Computed values

Si4C3Sn [Cm] by GGA-PBE => lattice constant a 5.827 Å, lattice constant b 3.354 Å, unit-cell edge length c 11.71 Å, ρ 3.878 g cm⁻³, average nearest-neighbor distance 1.955 Å, average bond length from C to its 4 closest atoms 1.979 Å
Mg6AgIn [P4/mmm], Mn substituting for Mg (next to 4 In and 8 Mg), 1 out of 24 by r²SCAN => electronic DOS in a window of about ±0.4 eV centered on the Fermi energy 0.388 states/eV per atom, spin polarization around the Fermi energy -4.24 %, cell spin magnetic moment 4.114 μ_B, maximum atom-resolved spin moment 4.205 μ_B
MgHg2Te3 [I-4m2], (100) surface, 9.2 Å film by r²SCAN => E_vac − E_CBM 4.13 eV
IrNiGaBi [Pmn21] by r²SCAN => atomic volume 17.9 Å³/atom
HfTa4C5 [C2/m], neutral C vacancy (next to 6 Ta), 30-atom cell, from the pure elements by optB88-vdW (remark: doubtful: it includes the strain energy of another functional's geometry) => E_form 0.80 eV
Ag3Cr3SeS2Te3 [Cm] by LDA => maximum atom-resolved spin moment 2.612 μ_B, energy relative to the composition-weighted average of AgCrSeTe and AgCrSTe in their R3m forms -3.481 meV per atom
Fe3Si [Fm-3m], (110) surface, 3.9 Å film by BLYP => calculated energy band gap 0.00 eV [expt.: bulk Fe3Si (Fm-3m): band gap 0 eV (metallic, no gap)]
NbWS3Te [P3m1], P substituting for S (site 1 of 3), 1 out of 12 by SevenNet-l3i5 (machine-learned potential) (remark: doubtful: it includes the strain energy of another functional's geometry) => ΔE_sub 1.18 eV
karrooite (MgTi2O5) [Cmcm], (001) slab, 15.2 Å thick by GGA-PBEsol => E_vac − E_CBM 4.06 eV
AlB2N3, two-dimensional structure by GGA-PBEsol => formation enthalpy -1.04 eV per atom
InGaAl4As6 [P2], Sn substituting for As (next to 4 Al), 1 in 12 by PBE0 => calculated largest eigenvalue gap in the neighborhood of the Fermi level 0.841 eV, calculated E_LUMO − E_HOMO 0.000 eV, cell spin magnetic moment 1 μ_B, maximum atom-resolved spin moment 0.346 μ_B
Ta3CN2 [R32], Ti substituting for Ta, 1 out of 12 by GGA-PBEsol => electronic DOS in a window of about ±0.4 eV centered on the Fermi energy 0.472 states/eV per atom